First-principles data

| Compound | Case | Theory | ⁶⁹Ga quadrupolar coupling constant C_Q [MHz] | EFG asymmetry (V_xx − V_yy)/V_zz | net unpaired spin inside the atomic Voronoi polyhedron [electrons] | PAW-sphere s spin population of the atom [electrons] | Atomic p spin population ρ_p (PAW sphere) [electrons] | Atomic d spin population ρ_d (PAW sphere) [electrons] |
|---|---|---|---|---|---|---|---|---|
| wurtzite gallium(III) nitride | substitutional phosphorus on the nitrogen site paired with a missing nitrogen atom, charge 0, spin 1/2, about Cs symmetry, nucleus: Ga with 4 N at 1.94 to 1.96 Å, 5.57 Å from the atom with the most spin, mean of 2 alike | HSE06 | 5.49 | 0.28 | 0.005 | 0.002 | 0.002 | 0.001 |